Computed values

When PbSe (Fm-3m) is measured, the electron affinity is 4.2 eV. Calculations on the (210) surface of rock-salt PbSe (Fm-3m) (ending in half a plane of PbSe over PbSe, from the bulk band edges) with hybrid DFT (HSE06) yield an electron affinity of 3.86 eV.

Calculations on the (210) surface of BaSO4 (Pnma) (ending in O over O and BaSO2, from the bulk band edges) with hybrid DFT (HSE06) yield an electron affinity of 0.46 eV.

Calculations on the (010) surface of Cu2Fe2Ge4O13 (P21/m) (ending in half a plane of Cu over Fe, 4 O, Ge4O5, 4 O, Fe, 2 Cu and Fe, from the bulk band edges) with hybrid DFT (HSE06) yield an electron affinity of 4.90 eV.

With r²SCAN+rVV10, we obtain for the (010) surface of Ba2MgHfSe5 (Cmc21) (ending in half a plane of Se over Mg, from the bulk band edges) an electron affinity of 4.95 eV.

Calculations on the (110) surface of KNbF6 (P42/mcm) (ending in F over 2 F, from the bulk band edges) with hybrid DFT (HSE06) yield an electron affinity of 3.39 eV.

With hybrid DFT (HSE06), we obtain for a (110) slab of C6H8CdN10O4 (C2/c, monoclinic) (terminated by H over N, from the bulk band edges) an electron affinity of 1.98 eV.

Calculations on a (010) slab of kieserite-type ZnSeO4·H2O (terminated by 2 O over 2 H, from the bulk band edges) with DFT (r2SCAN) yield an electron affinity of 5.19 eV.

With hybrid DFT (HSE06), we obtain for a (111) slab of Ag3NbSe2S2 (Cmm2, orthorhombic) (terminated by Ag (out of Ag2Se) over S, from the bulk band edges) an electron affinity of 2.81 eV.

Calculations on the (010) surface of RbNaTiO3 (C2/c) (ending in Rb over O, from the bulk band edges) with DFT (r2SCAN) yield an electron affinity of -0.53 eV.

With hybrid DFT (HSE06), we obtain for the (100) surface of pyrite FeS2 (Pa-3) (ending in S over Fe, from the bulk band edges) an electron affinity of 4.04 eV.

With hybrid DFT (HSE06), we obtain for the (131) surface of Ca5As4P4 (C2/m) (ending in P over As, from the bulk band edges) an electron affinity of 3.00 eV.

Calculations on the (010) surface of CaTiN2 (Pmmn) (ending in CaTiN2 over CaTiN2, from the bulk band edges) with hybrid DFT (HSE06) yield an electron affinity of 2.48 eV.

Calculations on a (100) slab of ordered Ta1.8Nb0.2O5 (I-4, tetragonal) (terminated by half a layer of O over TaO, from the bulk band edges) with DFT (r2SCAN) yield an electron affinity of 4.37 eV.

Calculations on a (100) slab of cotunnite-type SrH2 (Pnma, orthorhombic) (terminated by H over H and Sr, from the bulk band edges) with DFT (r2SCAN) yield an electron affinity of 1.79 eV.

With hybrid DFT (HSE06), we obtain for a (001) slab of LiMnPO4 (Cmcm, orthorhombic) (terminated by half a layer of Mn over O, from the bulk band edges) an electron affinity of 0.95 eV.

Calculations on a (001) slab of Ba2Ge2Te5 (Pna21, orthorhombic) (terminated by half a layer of Te over Te and Ge, from the bulk band edges) with r²SCAN+rVV10 yield an electron affinity of 4.61 eV.